First-principles data

formula	case	method	remark	dipolar hyperfine coupling constant of ¹⁸¹Ta (T in A∥ = a$_{iso}$ + 2T) [MHz]
corundum (aluminum(III) oxide)	Ta interstitial defect, charge +1, spin 1, about S6 symmetry, nucleus: Ta with 6 O at 2.15 Å and 2 Al at 2.30 Å, part of the defect and with the most spin	hybrid DFT (HSE06)	transition-metal guests' couplings missed their lab check; the orbital term is left out, and may be large; the isotropic part lacks core polarization; in a test radical the isotropic part was over 25% off the all-electron value	-16.0